Simulation summary

| compound | space group | functional | result |
|---|---|---|---|
| In5GaN6 | P31m | DFT-PBEsol | frequency of the lowest Γ-point optical mode (negative values denote imaginary frequencies) 89.25 cm-1; Tr(κ_L)/3 at 300 K 61.71 W m-1 K-1; κ_lat ⊥ c at 300 K 58.29 W m-1 K-1; phonon thermal conductivity along the c-axis at 300 K 68.55 W m-1 K-1; lattice thermal conductivity (κ_xx + κ_yy + κ_zz)/3 at 300 K with one isotope per element 62.52 W m-1 K-1 |
| PtCo2Si2 | P4/mbm | MACE-MPA-0 (machine-learned potential) | frequency of the lowest Γ-point optical mode (negative values denote imaginary frequencies) 49.59 cm-1 |